## ZrSnS2Se2 in P2/m, sheet, 3 layers
LDA results
cleavage energy: 0.24 J/m²

## O1-nickel(IV) oxide, atomically thin sheet, 1 layer
r2SCAN+rVV10 results
cleavage energy: 0.36 J/m²

## epsilon-InSe in P-6m2, sheet, 2 layers
PET-OMat-S+D3(BJ) (machine-learned potential) results
cleavage energy: 0.32 J/m²

## trigonal vanadium(IV) sulfide (VS2) in P-3m1, No. 164, atomically thin sheet, 2 layers
PBE+D3(BJ) results
cleavage energy: 0.65 J/m²

## monoclinic WAsBr in Pm, No. 6, atomically thin sheet, 2 layers
PBE+D3(BJ) results
cleavage energy: 0.68 J/m²

## trigonal Ga2TeSe in P3m1, No. 156, atomically thin sheet, 3 layers
MACE-MPA-0+D3(BJ) (machine-learned potential) results
cleavage energy: 0.37 J/m²

## PbSnO2 in P4mm, sheet, 1 layer
LDA results
cleavage energy: 0.50 J/m²

## rhombohedral zirconium(I) bromide (ZrBr) in R-3m, No. 166, atomically thin sheet, 2 layers
PBE+D3(BJ) results
cleavage energy: 0.35 J/m²

## rhombohedral WSTe in R3m, No. 160, atomically thin sheet, 4 layers
PBE+D3(BJ) results
cleavage energy: 0.87 J/m²

## skippenite (Bi2Se2Te), atomically thin sheet, 1 layer
PBE+D3(BJ) results
cleavage energy: 0.42 J/m²

## PbFBr in P4/nmm, sheet, 2 layers
vdW-DF results
cleavage energy: 0.33 J/m²

## monoclinic Sn2ZrS6 in C2/m, No. 12, atomically thin sheet, 2 layers
r2SCAN+D3(BJ) results
cleavage energy: 0.30 J/m²

## orthorhombic CoFeSeTe in Pmm2, No. 25, atomically thin sheet, 2 layers
rev-vdW-DF2 results
remark: doubtful
cleavage energy: 0.45 J/m²

## rhombohedral TlLuAsCl in R3m, No. 160, atomically thin sheet, 4 layers
SevenNet-0+D3(BJ) (machine-learned potential) results
cleavage energy: 0.30 J/m²

## Sn2S3Se in Cm, sheet, 1 layer
PBE+D3(BJ) results
cleavage energy: 0.33 J/m²

## orthorhombic diantimony triselenide (Sb2Se3) in Pnma, No. 62, atomically thin sheet, 4 layers
PBE+D3(BJ) results
cleavage energy: 0.55 J/m²

## monoclinic BiSbTe3 in C2/m, No. 12, atomically thin sheet, 1 layer
CHGNet 0.3.0+D3(BJ) (machine-learned potential) results
cleavage energy: 0.37 J/m²

## monoclinic molybdenum dioxydibromide (MoO2Br2) in Cc, No. 9, atomically thin sheet, 2 layers
vdW-DF2 results
cleavage energy: 0.27 J/m²

## monoclinic ZrHfSe2Te2 in Pm, No. 6, atomically thin sheet, 1 layer
PBE+D3(BJ) results
cleavage energy: 0.47 J/m²

## monoclinic molybdenum(IV) telluride, atomically thin sheet, 1 layer
r2SCAN+D3(BJ) results
cleavage energy: 0.41 J/m²

## rhombohedral CdSiSeTe2 in R3m, No. 160, atomically thin sheet, 2 layers
optB88-vdW results
cleavage energy: 0.37 J/m²

## trigonal WSSe in P-3m1, No. 164, atomically thin sheet, 4 layers
PBE+D3(BJ) results
cleavage energy: 0.62 J/m²

## tetragonal CuSnO2 in P4mm, No. 99, atomically thin sheet, 3 layers
PBE+D3(BJ) results
remark: doubtful
cleavage energy: 0.50 J/m²

## TiIrBr6 in C2, sheet, 1 layer
LDA results
cleavage energy: 0.23 J/m²

## rhombohedral dibismuth triselenide in R-3m, No. 166, atomically thin sheet, 3 layers
LDA results
cleavage energy: 0.29 J/m²

## monoclinic ZrHf2S5Te in Cm, No. 8, atomically thin sheet, 1 layer
PBE+D3(BJ) results
cleavage energy: 0.38 J/m²

## trigonal MoSSe in P-3m1, No. 164, atomically thin sheet, 3 layers
PET-MAD-S 1.6+D3(BJ) (machine-learned potential) results
cleavage energy: 0.45 J/m²

## matlockite-type bismuth(III) oxyiodide, atomically thin sheet, 3 layers
revPBE+D3(BJ) results
cleavage energy: 0.52 J/m²

## TaS2 in R-3m, sheet, 5 layers
PBE+D3(BJ) results
cleavage energy: 0.60 J/m²

## orthorhombic Sn2SSe in Amm2, No. 38, atomically thin sheet, 1 layer
LDA results
cleavage energy: 0.56 J/m²

## trigonal hafnium(IV) telluride (HfTe2) in P-3m1, No. 164, atomically thin sheet, 1 layer
PBE+D3(BJ) results
cleavage energy: 0.52 J/m²

## ZrTiSe4 in P2/m, sheet, 1 layer
PBE+D3(BJ) results
cleavage energy: 0.50 J/m²